| compound | space group | method | result |
|---|---|---|---|
| NaTbGeO4 | Pnma, no. 62 | r2SCAN shifted to the HSE06 gap | refractive index at 589 nm (along a) 1.76; refractive index at 589 nm (along b) 1.73; refractive index at 589 nm (along c) 1.74 |
| Mg4Pd2AgAu | R-3m | r²SCAN | mean Bader charge (Mg) 1.59 e; mean Bader charge (Pd) -1.60 e; mean Bader charge (Ag) -1.26 e; mean Bader charge (Au) -1.91 e |
| CuTi16S32 | R3m, no. 160 | r²SCAN | nearest neighbours (Cu–S) 2.23 Å; nearest neighbours (Ti–S) 2.37 Å |
| Li2ScSbSe4 | P2/m, no. 10 | r²SCAN | hole mass (at 10° from c) 0.15 m_e; hole mass (at 10° from the normal to the bc plane) 0.65 m_e; hole mass (along b) 0.68 m_e |